Computed values

Formula & Method & W_sep [J/m²] & Shortest distance across the interface [Å] & Interfacial dipole shift [eV] \\
\hline
cubic lithium fluoride (100) deposited on monoclinic bismuth tetratitanate (201) & r²SCAN+rVV10 & 0.770 & 1.91 & -1.07 \\